{"formula": "bare Cu(111) slab", "case": "surface Cu atom (bonded to 9 Cu, and to Sb of the adsorbate; level with the adsorbate-free surface's top heavy atom; one of 3 alike) beside reacted SbBr3 (split into Sb (on Cu) and 3 × Br (on Cu)), coverage 1.14 × 10¹⁴ cm⁻²", "xc": "r2SCAN on r2SCAN+rVV10 geometries", "remark": "other products may be lower", "atoms-in-molecules (AIM) charge on Cu in the ground state [e]": -0.09, "q_Bader(Cu) with the core hole (hole charge included) [e]": 0.42, "full span of initial-state Cu 2p3/2 XPS shifts within the set of like atoms (highest − lowest) [eV]": 0.09}